DFT results

[r2SCAN] rhombohedral CaCO3 (calcium carbonate) (R32): εs = 8; vs observed: CaCO3 (calcite, R-3c): static permittivity = 8
[r2SCAN] monoclinic Cd(IO3)2 (cadmium iodate) (P2_1): εs = 8
[r²SCAN+rVV10] rhombohedral BiB3S6 (R3): εs = 8
[r²SCAN+rVV10] orthorhombic AuKS (Cmcm): εs = 8
[r²SCAN+rVV10] CaPb3Br8 (R-3m): εs = 14
[r2SCAN] o-MgB12C2: εs = 12
[r2SCAN] hexagonal Sc2O2Se (P6_3/mmc): εs = 17
[r2SCAN] hexagonal HgRbF3 (P6_3/mmc): εs = 7
[r2SCAN] rhombohedral BaNaH3 (R-3c): εs = 23
[r²SCAN+rVV10] SnBrF (Cmce): εs = 18
[r2SCAN] monoclinic NaLi3B4F16 (P2/m): εs = 6
[r²SCAN+D4] AlOI (Pmmn): εs = 11
[r²SCAN+rVV10] hexagonal LiZnP (lithium zinc phosphide) (P6_3mc): εs = 18; vs observed: LiZnP (zincblende, F-43m): static permittivity = 9.6
[r²SCAN+rVV10] orthorhombic SnCs2S3 (Cmcm): εs = 10
[r2SCAN] orthorhombic Ca2SbO6H3 (Pmn2_1): εs = 9
[r2SCAN] trigonal CaRe2O8 (calcium perrhenate) (P-3m1): εs = 4
[r2SCAN] hexagonal WO3 (tungsten trioxide) (P6_3/m): εs = 9; vs observed: WO3 (P21/c): static permittivity = 300
[r²SCAN+rVV10] trigonal HgAsO3 (P-31m): εs = 11
[r²SCAN+rVV10] triclinic TaWO7Cl (P-1): εs = 48
[r2SCAN] MgVO(PO4)F2 (Aea2): εs = 9
[r²SCAN+rVV10] LiHfNSe (Pmmn): εs = 21
[r2SCAN] cubic BiY3O6 (Ia-3): εs = 23
[HSE06] Li2LaO2(OH) (P21/m): εs = 15
[r²SCAN+rVV10] orthorhombic TlPdCsAs2 (Cmcm): εs = 25
[r²SCAN+rVV10] monoclinic CdBiSe2I (C2/m): εs = 35
[r²SCAN+rVV10] monoclinic Zn2BaCl6 (P2): εs = 6
[r2SCAN] Ruddlesden-Popper barium orthoplumbate (I4/mmm): εs = 27
[r²SCAN+rVV10] orthorhombic PbSnF4 (lead tin fluoride) (Aem2): εs = 37
[r2SCAN] monoclinic MoNbCsO6 (Cc): εs = 35
[r2SCAN] trigonal K3ScB2O6 (P-3m1): εs = 8
[r2SCAN] tetragonal MgIn2Se4 (magnesium indium selenide) (I-4): εs = 9
[r²SCAN+rVV10] rhombohedral KBS2 (potassium metathioborate) (R-3c): εs = 6